Calculated properties

HSE06 predicts that BeZn3Al4Sb4Te4 (space group R3m) (wavelength: 248) has a HSE06 refractive index at 248 nm of 3.01 and a Δn at 248 nm (HSE06 bands) of 0.023. HSE06 predicts that the lead copper selenide Pb5Cu2Se6 (space group C2/m) (wavelength: 248) has a HSE06 refractive index at 248 nm of 1.42 and a Δn at 248 nm (HSE06 bands) of 0.155. HSE06 predicts that PbSnS2 (space group R3m) (wavelength: 248) has a HSE06 refractive index at 248 nm of 1.93 and a Δn at 248 nm (HSE06 bands) of 0.105. HSE06 predicts that AgZn2InTe4 (space group I-42m) (wavelength: 248) has a HSE06 refractive index at 248 nm of 3.03 and a Δn at 248 nm (HSE06 bands) of 0.443. HSE06 gives Ga4SnGeTe2 (space group I-42m) (wavelength: 248) a HSE06 refractive index at 248 nm of 2.40 and a Δn at 248 nm (HSE06 bands) of 0.136. HSE06 predicts that perovskite SrHfS3 (space group Pnma) (wavelength: 248) has a HSE06 refractive index at 248 nm of 2.04 and a Δn at 248 nm (HSE06 bands) of 0.055. HSE06 gives the thallium scandium sulfide TlScS2 (space group P63/mmc) (wavelength: 248) a HSE06 refractive index at 248 nm of 2.75 and a Δn at 248 nm (HSE06 bands) of 0.177. HSE06 gives MnAl3Sb3Se (space group R3m) (wavelength: 248) a HSE06 refractive index at 248 nm of 2.60 and a Δn at 248 nm (HSE06 bands) of 0.320.